Simulation summary

With r2SCAN+rVV10, we obtain for the reaction BCl3 → BCl2* + Cl* (dissociative adsorption) on bare β-Si3N4(0001) (1.50 nm² cell) a newly formed B–N bond distance in the final state of 1.39 Å and a newly formed Cl–Si bond distance in the final state of 2.03 Å.